DFT results

* Ca₂CoH₄ (calcium cobalt hydride) (space group No. 139): DFT (r2SCAN) net moment 0.00 μB/atom
* LiEr2Pd6 (space group Fm-3m): DFT (r2SCAN) (remark: 4f moments left out) net moment 0.00 μB/atom
* CsMg₂InBr₆ (cesium magnesium indium bromide) (space group No. 187): DFT (r2SCAN) net moment 0.00 μB/atom
* GaAcO3 (space group R-3c): DFT (r2SCAN) net moment 0.00 μB/atom
* SrNiF₆ (strontium nickel fluoride) (space group No. 166): DFT (r2SCAN) net moment 0.00 μB/atom
* AsBiSe₃ (space group No. 160): r2SCAN+rVV10 net moment 0.00 μB/atom
* AlO(OH) (space group R3m): r2SCAN+rVV10 net moment 0.00 μB/atom
* CaINZn (space group No. 63): DFT (r2SCAN) net moment 0.00 μB/atom
* Ba₂YAgO₅ (barium yttrium silver oxide) (space group No. 123): DFT (r2SCAN) net moment 0.00 μB/atom
* K₂PtC₂ (potassium platinum carbide) (space group No. 164): DFT (r2SCAN) net moment 0.00 μB/atom
* MgTi₃N₄ (magnesium titanium nitride) (space group No. 166): DFT (r2SCAN) net moment 0.00 μB/atom
* SrAg₂ intermetallic (space group No. 191): DFT (r2SCAN) net moment 0.00 μB/atom
* ScSiTe₃ (space group No. 162): r2SCAN+rVV10 net moment 0.00 μB/atom
* KHTeO3 (space group P21): r2SCAN+rVV10 net moment 0.00 μB/atom
* KNa₂Bi intermetallic (space group No. 225): r2SCAN+rVV10 net moment 0.00 μB/atom
* Ba₂AuN (barium gold nitride) (space group No. 164): r2SCAN+rVV10 net moment 0.00 μB/atom
* Y₂Ag intermetallic (space group No. 140): r2SCAN+rVV10 net moment 0.41 μB/atom
* C40 Si₂Ta: DFT (r2SCAN) net moment 0.00 μB/atom
* CsBaBi intermetallic (space group No. 62): hybrid DFT (HSE06) net moment 0.00 μB/atom
* RbAgBi₃ intermetallic (space group No. 107): DFT (r2SCAN) net moment 0.00 μB/atom
* PtGaSe (platinum gallium selenide) (space group No. 14): hybrid DFT (HSE06) net moment 0.00 μB/atom
* KLiTiS₃ (potassium lithium titanium sulfide) (space group No. 15): DFT (r2SCAN) net moment 0.00 μB/atom
* BaNO₂Ta (space group No. 26): DFT (r2SCAN) net moment 0.00 μB/atom
* Sn6TaOF15 (space group Cc): r2SCAN+rVV10 net moment 0.00 μB/atom